PtAg$_3$ [Pm$\bar{3}$m], (111) facet, film thickness 6.9 Å by GGA-PBEsol => avg. NN distance r$_{NN}$ 2.801 Å, film thickness (nucleus to nucleus) 4.661 Å, min. internuclear distance 2.763 Å
bulk Janus 3R-MoSSe, freestanding sheet, thickness of 4 layers by PBE+D3(BJ) => avg. NN distance r$_{NN}$ 2.445 Å, thickness between the outermost atoms 21.68 Å, avg. interlayer spacing 6.146 Å
Hf2S [P63/mmc], (10-10) surface, 8.7 Å film by GGA-PBEsol => avg. NN distance r$_{NN}$ 2.549 Å, film thickness (nucleus to nucleus) 7.481 Å, min. internuclear distance 2.502 Å
Fe$_2$O$_3$ [R$\bar{3}$c], (0001) facet, film thickness 8.9 Å by GGA-PBE => avg. NN distance r$_{NN}$ 1.875 Å, film thickness (nucleus to nucleus) 7.922 Å, min. internuclear distance 1.814 Å
ordered Sn$_{0.5}$Ge$_{0.5}$S$_{0.5}$Se$_{1.5}$ [Cm], freestanding sheet, thickness of 2 layers by PBE+D3(BJ) => avg. NN distance r$_{NN}$ 2.545 Å, thickness between the outermost atoms 8.982 Å, avg. interlayer spacing 5.865 Å
Ti$_2$PtNiSi$_2$ [Pmc2$_1$], (010) facet, film thickness 21.7 Å by GGA-PBE => avg. NN distance r$_{NN}$ 2.433 Å, film thickness (nucleus to nucleus) 20.24 Å, min. internuclear distance 2.303 Å
ordered Ga$_{0.8}$Al$_{0.2}$As [Imm2], (100) facet, film thickness 4.0 Å by GGA-PBEsol => avg. NN distance r$_{NN}$ 2.407 Å, film thickness (nucleus to nucleus) 2.531 Å, min. internuclear distance 2.406 Å
rock-salt ZnO [Fm-3m], (001) surface, 4.3 Å film by GGA-PBEsol => avg. NN distance r$_{NN}$ 2.113 Å, film thickness (nucleus to nucleus) 2.193 Å, min. internuclear distance 2.113 Å
CdHgSTe [P3m1], (11-20) surface, 6.5 Å film by GGA-PBEsol => avg. NN distance r$_{NN}$ 2.562 Å, film thickness (nucleus to nucleus) 5.044 Å, min. internuclear distance 2.458 Å
NaBiO$_2$ [C2/c], (001) facet, film thickness 7.2 Å by GGA-PBE => avg. NN distance r$_{NN}$ 2.215 Å, film thickness (nucleus to nucleus) 4.898 Å, min. internuclear distance 2.055 Å
PtNiSi$_2$ [Pmn2$_1$], (100) facet, film thickness 5.2 Å by GGA-PBEsol => avg. NN distance r$_{NN}$ 2.289 Å, film thickness (nucleus to nucleus) 3.397 Å, min. internuclear distance 2.231 Å
scrutinyite-type SnO$_2$, (001) facet, film thickness 10.5 Å by r²SCAN => avg. NN distance r$_{NN}$ 2.021 Å, film thickness (nucleus to nucleus) 9.725 Å, min. internuclear distance 1.973 Å
half-Heusler NiMnSb [F-43m], (110) surface, 4.1 Å film by GGA-PBEsol => avg. NN distance r$_{NN}$ 2.402 Å, film thickness (nucleus to nucleus) 2.284 Å, min. internuclear distance 2.348 Å
WTe$_2$ [Pmn2$_1$], freestanding sheet, 1-layer by PBE+D3(BJ) => avg. NN distance r$_{NN}$ 2.742 Å, thickness between the outermost atoms 4.187 Å, a-axis lattice constant 3.443 Å, b-axis lattice constant 6.256 Å
TiGeSi [C2/c], (001) facet, film thickness 6.5 Å by GGA-PBEsol => avg. NN distance r$_{NN}$ 2.572 Å, film thickness (nucleus to nucleus) 4.659 Å, min. internuclear distance 2.487 Å
L12 Fe$_3$Pt, (111) facet, film thickness 4.3 Å by GGA-PBE => avg. NN distance r$_{NN}$ 2.601 Å, film thickness (nucleus to nucleus) 2.142 Å, min. internuclear distance 2.588 Å
Na3Bi [Fm-3m], (110) surface, 10.7 Å film by GGA-PBEsol => avg. NN distance r$_{NN}$ 3.184 Å, film thickness (nucleus to nucleus) 8.721 Å, min. internuclear distance 3.151 Å
WIrO4 [P21/c], (001) surface, 7.8 Å film by GGA-PBE => avg. NN distance r$_{NN}$ 1.897 Å, film thickness (nucleus to nucleus) 6.852 Å, min. internuclear distance 1.825 Å
TiVFe$_2$ [P4/mmm], (110) facet, film thickness 6.1 Å by GGA-PBEsol => avg. NN distance r$_{NN}$ 2.411 Å, film thickness (nucleus to nucleus) 4.362 Å, min. internuclear distance 2.318 Å
Au [Fm-3m], (001) surface, 8.3 Å film by r²SCAN => avg. NN distance r$_{NN}$ 2.906 Å, film thickness (nucleus to nucleus) 6.140 Å, min. internuclear distance 2.906 Å
Hf2CN [P-3m1], (10-10) surface, 5.5 Å film by GGA-PBEsol => avg. NN distance r$_{NN}$ 2.186 Å, film thickness (nucleus to nucleus) 4.102 Å, min. internuclear distance 2.162 Å
rock-salt ZrN [Fm-3m], (110) surface, 9.6 Å film by GGA-PBEsol => avg. NN distance r$_{NN}$ 2.202 Å, film thickness (nucleus to nucleus) 7.895 Å, min. internuclear distance 2.159 Å
ordered W$_{0.5}$Mo$_{0.5}$N [P3m1], (11$\bar{2}$0) facet, film thickness 5.8 Å by GGA-PBEsol => avg. NN distance r$_{NN}$ 1.952 Å, film thickness (nucleus to nucleus) 4.638 Å, min. internuclear distance 1.912 Å
FeCoO$_4$ [P2/m], freestanding sheet, 1-layer by PBE+D3(BJ) => avg. NN distance r$_{NN}$ 1.883 Å, thickness between the outermost atoms 1.955 Å, a-axis lattice constant 2.817 Å, b-axis lattice constant 4.867 Å